Calculated properties

transition-state theory on rev-vdW-DF2//r2SCAN+rVV10 predicts that the reaction C4H9S* + H* → BuSH at a full inhibitor layer of butanethiol (bound by BuSH + OH* → C4H9S* + H2O; 2.7 per nm²) on amorphous TiO2 film surface with an areal OH density of 4.1/nm² (slab cell with a surface area of 1.46 nm²) (remark: r2SCAN+rVV10 missed its lab check on layers' densities and losses; one patch of a glass that a learned potential made; the reference surface relaxed to a lower form) has a Arrhenius activation energy of desorption of the gaseous product (250 °C) of 0.79 eV and a log10 of the rate constant of desorption of the gaseous product in s⁻¹ (250 °C) of 10.0. detailed balance with unit sticking on rev-vdW-DF2 predicts that surface-bound SiCl4 on (210)-oriented TiSi (silicon termination, axial lengths b < c < a) (remark: this method missed its lab check on binding energies) has a log10 of the desorption rate constant in s⁻¹ (200 °C) of 10.4, a log10 of the desorption rate constant in s⁻¹ (300 °C) of 11.2 and a log10 of the desorption rate constant in s⁻¹ (400 °C) of 11.8. PBEsol at r2SCAN's lattice gives a C–In defect pair (C_O–In_Hf) in monoclinic hafnium oxide (P21/c, #14) (charge +3, at a 3-fold site of O, C1 symmetry, local vibrational mode: the highest of 3) (remark: its lab check passed, but had no case like this; the structure may be metastable in r2SCAN) a harmonic wavenumber of 1017 cm-1. r2SCAN predicts that the Σ27 (552)[1-10] symmetric tilt grain boundary in fcc Cu (remark: this method missed its lab check) has a grain boundary energy of 0.92 J/m² and an excess volume per area of 0.22 Å. r2SCAN+rVV10 predicts that the reaction N-H* + Hf(NEtMe)4 → N-Hf(NEtMe)3* + HNEtMe (Hf(NEtMe)4 = tetrakis(ethylmethylamido)hafnium) at a full inhibitor layer of acetic acid (bound by AcOH + NH2* → C2H3O2* + NH3; 4.3 per nm²) on amorphous Si3N4 with 4.3 NH2 and 4.3 NH per nm² (1.16 nm² cell) (remark: one patch of a glass that a learned potential made; the slab has a lower form) has a Bader charge of the reacting H atom at the transition state of 0.46 e and a Bader charge of the reacting Hf atom at the transition state of 2.40 e. ωB97M-V//r2SCAN+rVV10 predicts that InCl3 on (2×1) Si0.5Ge0.5(100) with the dimer dangling bonds saturated by hydrogen, one H per dimer atom (coverage 0.82 per nm², reacted: its In on 1 Ge, 1 of its Cl on 1 Si, inserted into a surface bond, and in the surface 1 Ge-Si bond opened) (remark: not checked against measurements; one random arrangement of the alloy; counts from the monomer, though the vapour can be largely dimers; other products may be lower) has a reactive adsorption energy from the gas (negative if exothermic) of -1.20 eV. r2SCAN+rVV10 predicts that the reaction Si2H6(g) → SiH3* + SiH3* (dissociative adsorption) at the two atoms of one dimer (bare Si and bare Si) on otherwise H-covered Si0.25Ge0.75(001)-2×1 (2.51 nm² cell) (remark: one random arrangement of the alloy) has a Si-Si distance at the transition state (a bond that the reaction forms, shorter of two) of 2.58 Å, a Si-Si distance at the transition state (a bond that the reaction forms, longer of two) of 2.90 Å, a Si-Si distance at the transition state (a bond that the reaction breaks) of 2.46 Å and a lower bound on the transition state's imaginary frequency of 238 cm-1. r2SCAN predicts that tungsten carbide (P-6m2, #187) (remark: not checked against measurements) has a bulk ballistic conductance per area at 300 K (along [0001]) of 0.221 ×10¹⁵ S/m². HSE06 predicts that H on As's site in cubic BAs (F-43m) has a transition level above valence band (+1/0) of 0.44 eV, a transition level below conduction band (+1/0) of 1.39 eV, a transition level above valence band (0/-1) of 1.03 eV and a transition level below conduction band (0/-1) of 0.80 eV. HSE06 gives a Ca atom occupying a Pb lattice site (Ca_Pb) in orthorhombic lead zirconate (Wyckoff 4h site, 8 O neighbours at 2.73 Å on average, chemical potentials of the pure elements) (remark: not checked against measurements) a formation energy with Fermi level in mid gap of -4.13 eV, a most stable charge with Fermi level in mid gap of 0.00 e, a formation energy with Fermi level at valence band top (charge +2) of -5.00 eV, a formation energy with Fermi level at valence band top (charge 0) of -4.13 eV and a formation energy with Fermi level at valence band top (charge -2) of 3.40 eV. r2SCAN+rVV10//rev-vdW-DF2 predicts that the surface reaction MoBr2* + H* → MoBr* + HBr* on the Si-terminated Mo3Si(110) surface (remark: this method puts whole depositions too far uphill) has a reaction energy (each species adsorbed separately) of 1.35 eV. r2SCAN-D4//ωB97X-D3(BJ) predicts that the gas-phase dissociative ionization e⁻ + WO2(NEtMe)2 → WO2(NEtMe)⁺ (rearranged) + NEtMe + 2 e⁻ (remark: not checked against measurements) has a thermochemical threshold energy at 0 K of 11.57 eV. r2SCAN+rVV10 predicts that a C atom (bonded to N and 2 C; 2.1 Å above the adsorbate-free surface's top heavy atom) of intact adsorbed benzotriazole on Ru(0001)-(2×2) with 0.25 ML of O in hcp sites (θ = 0.99 nm⁻²) has a bond length C-N of 1.36 Å, a shortest bond length C-C of 1.39 Å and a longest bond length C-C of 1.41 Å. DD-PBE0 on HSE06 geometries gives a missing Ga atom (V_Ga) in zinc-blende gallium arsenide (charge -1, spin 1, about C3v symmetry, nucleus: As with 3 Ga at 2.43 Å, 3.63 Å from the atom with the most spin) (remark: probably depends on the cell's size) a net spin on the atom (in its Voronoi cell) of 0.023 electrons. CCSD(T)//ωB97X-D3(BJ) predicts that the homogeneous gas reaction Al(CH3)2Cl + OH → Al(CH2)(CH3)Cl + H2O (abstraction route) (remark: the same calculation in ωB97M-V missed its lab check on activation energies; the saddle lies below the separated products) has an activation enthalpy at 298 K (from separated reactants, doublet path) of -106.6 kJ/mol. B2GP-PLYP-D3(BJ)//ωB97X-D3(BJ) predicts that the gas-phase dissociative electron attachment e⁻ + HNEt2 → NEt2 + H⁻ (parent molecule: diethylamine) (remark: not checked against measurements) has a thermochemical threshold energy at 0 K of 3.37 eV. LDA predicts that the rutile phase of TiO2 ((110) film clamped to the lattice of SnO2, space group Ima2, the ideal rutile cell's axes a ≤ b) (remark: the same calculation in PBEsol on the r2SCAN+rVV10 structure missed its lab check) has an optical permittivity along a of 7.02, an optical permittivity along b of 7.02 and an optical permittivity along c of 6.90. r2SCAN+rVV10//rev-vdW-DF2 gives an adlayer of PtCp on Pt(111) (1.29 nm² cell) (remark: not checked against measurements; lies above a mixture of thinner and denser layers in rev-vdW-DF2) a mean formation energy per adsorbate (1.6 per nm², against Pt(s), CH4(g) and H2(g)) of 5.72 eV, a mean formation energy per adsorbate (2.3 per nm², against Pt(s), CH4(g) and H2(g)) of 5.58 eV and a mean formation energy per adsorbate (3.9 per nm², against Pt(s), CH4(g) and H2(g)) of 6.07 eV. ωB97M-V//ωB97X-D3(BJ) predicts that gaseous CuO2 (name: copper dioxide) (remark: a ground state's spin is unsure) has a O 2p share of the orbital emptied by vertical ionization of 96 % and a root-mean-square radius of the orbital emptied by vertical ionization of 1.9 Å. RPBE//rev-vdW-DF2 predicts that the reaction C2H2* → 2 CH* on Si-terminated PtSi(011) (axes b < a < c) (remark: the surface itself rearranges) has an activation barrier from the adsorbed reactant of 2.98 eV and an energy of the transition state relative to the gas-phase reactant of 1.11 eV. HSE06 on r2SCAN geometries predicts that an In atom (bonded to 5 O at 2.03 to 2.19 Å) in amorphous In-Ga-Zn oxide (In:Ga:Zn = 2:1:2) (defect-free, quenched sample 1) (remark: such values missed their lab check, which had only other elements; a learned potential made the glass) has a quadrupole coupling C_Q of ¹¹⁵In of 153 MHz. ωB97M-V//ωB97X-D3(BJ) predicts that gaseous BeI (name: beryllium monoiodide) has a Be 2s share of the orbital emptied by vertical ionization of 67 %, a I 5p share of the orbital emptied by vertical ionization of 16 %, a share of the orbital emptied by vertical ionization that lies outside the free atoms' occupied shells of 14 % and a root-mean-square radius of the orbital emptied by vertical ionization of 1.7 Å. PBEsol (partly with r2SCAN force constants) + T-matrix and Boltzmann transport predicts that a substitutional Cu dopant (Cu_C) in diamond (carbon) (q = -1, 2S = 2, no scattering by free electrons or holes) (remark: the same calculation in r2SCAN missed its lab check on dopants that give free carriers; leaves out scattering by the defect's spin or reorientation; rough, as it's largely extrapolated to long waves; rough, as its spin state depends on the k-points) has a lattice thermal conductivity at 300 K (1e21 defects/cm³) of 110 W/(m K). r2SCAN+rVV10 predicts that AlN(10-10), with one NH2 on each top Al and one H on each top N, after adsorbing 2.2 HF per nm² (0.93 nm² cell) has a mean Bader charge before the modification (surface Al bonded to 1 F of the added atoms) of 2.51 e, a mean Bader charge after the modification (surface Al bonded to 1 F of the added atoms) of 2.53 e, a mean length of the intact back bonds to N before the modification (surface Al bonded to 1 F of the added atoms) of 1.898 Å and a mean length of the intact back bonds to N after the modification (surface Al bonded to 1 F of the added atoms) of 1.877 Å. r2SCAN gives a-In-Ga-Zn-O (In:Ga:Zn = 3:1:2) containing an H_i defect (q = -1, O–H group with O–In = 2.15, 2.17 Å, O–Zn = 2.25 Å, H···O = 2.21 Å to the next O) (remark: a learned potential made the glass; this method's wavenumbers just missed their lab check) a harmonic O-H stretch wavenumber of 3670 cm-1, a O-H bond length of 0.970 Å and a Bader charge of H of 0.60 e. ωB97M(2)//PBE0-D3(BJ) predicts that the gas-phase reaction ZnMe(NEt2) → ZnHMe + EtN=CHMe (remark: not checked against measurements) has a reaction enthalpy at 298 K of 98.7 kJ/mol. ωB97M-V//ωB97X-D3(BJ) predicts that the gas-phase dissociation BCl2(acac) → BCl2 + acac (acac: acetylacetonato) (remark: not checked against measurements) has a bond dissociation energy at 0 K of 5.83 eV. r2SCAN gives an O vacancy near the interface of amorphous ZrO2 on amorphous Al2O3 (0.5 Å into the amorphous Al2O3 from interface 2, at a site bonded to 2 Al + 1 Zr) (remark: one site in one model; shallow levels aren't counted; a nearby site is lower; a lower state of another sort isn't counted; a lower structure may be missing) a stable charge with the Fermi level at the VBM of amorphous ZrO2 of 2 e and a stable charge with the Fermi level at the CBM of amorphous ZrO2 of 0.00 e. r2SCAN gives Cl at an Al site of the [1-10] Σ9 (221) symmetric tilt grain boundary in NiAl with the CsCl structure (on the most open Al site of the GB, 1 solute/0.74 nm²) (remark: not checked against measurements) a segregation energy from a substitutional site in bulk NiAl (negative if bound) of -1.73 eV. ωB97M(2)//PBE0-D3(BJ) gives the gas-phase reaction Te(SiMe3)2 → Te(SiMe3) + SiMe3 (remark: spin-orbit coupling is treated only roughly) a bond dissociation enthalpy at 298 K of 295.4 kJ/mol. harmonic transition-state theory on rev-vdW-DF2 gives hydrogen loss from adsorbed CHNH (CHNH* → CNH* + H*) on the Si/Ti-terminated C54-TiSi2(131) slab with bulk axes a < b < c (remark: this method missed its lab check on barriers) a log10 of the forward rate constant in s⁻¹ (200 °C) of 6.7, a log10 of the forward rate constant in s⁻¹ (300 °C) of 8.0, a log10 of the forward rate constant in s⁻¹ (400 °C) of 8.9 and a log10 of the backward rate constant in s⁻¹ (300 °C, per site at unit coverages) of 10.5. r2SCAN+rVV10 gives m-phase Hf0.5Zr0.5O2 (P21/c) with a cerium content of 6.25% of all cations (in-plane lattice fixed to the polar phase's (111) plane at +3% biaxial strain, most stable orientation of this phase, one Hf15Zr15Ce2O64 special quasirandom structure) (remark: not checked against measurements) a shortest edge of the pseudocubic cell of 5.008 Å, a middle edge of the pseudocubic cell of 5.164 Å and a longest edge of the pseudocubic cell of 5.364 Å.